Formula, Space group, System, Functional, Remark, Result
TiSnS4, P-3m1, ε_biax = +2.4% in the (0001) plane, PBE+D3(BJ), -, cell length a 3.615 Å; c 11.17 Å; theoretical density 3.872 g/cc; avg. NN distance rNN 2.519 Å; minimum first-shell distance around S 2.470 Å; longest S bond length in the first coordination shell 2.568 Å
β-Ge3N4, -, ε_biax = -3.6% in the (0001) plane, PET-OMAD-S (machine-learned potential), -, volume 11.7 Å³/atom
Hf2CdP2, P4mm, at p = 10 GPa, DFT-PBEsol, -, cell length a 4.220 Å; c 5.847 Å; theoretical density 8.473 g/cc; avg. NN distance rNN 2.471 Å; average distance from the Hf site to its 4 nearest neighbors 2.544 Å
SnZnO2, P4mm, -, LDA+U, doubtful, hole effective mass (harmonic mean over directions) 1.073 mₑ
AlB6N7, Fmm2, -, PBE+D3(BJ), -, volume 9.4 Å³/atom
La2FeSnS6, Fm-3m, -, LAK, -, D(E) averaged from about 0.2 eV below to about 0.2 eV above EF 0.368 states/eV per atom; spin polarisation in the vicinity of the Fermi level -64.09 %; max. atomic spin moment ms 3.326 μB
TiTa4VC4, C2/m, +2% biaxial strain in the (001) plane, DFT (LDA), -, D(E) averaged from about 0.2 eV below to about 0.2 eV above EF 0.284 states/eV per atom
LiEu4Sb2, I-42d, -, PBE+U, -, cell length a 9.894 Å; c 10.14 Å
SrAuBi, P6_3/mmc, -, SevenNet-l3i5 (machine-learned potential), without LO-TO splitting, highest phonon wavenumber at q = 0 (without LO–TO splitting) 90 1/cm
Nb2Se3Te, P3m1, ε_biax = -2% in the (0001) plane, PBE+D3(BJ), -, volume 21.0 Å³/atom
SnSi5C4Ge2, P3m1, uniaxial strain ε = +1.2% along [1-100], DFT-PBE, doubtful, strain energy 0.823 meV/atom
Ca2TiSnO6, Pmm2, -, DFT-PBE, -, volume 13.1 Å³/atom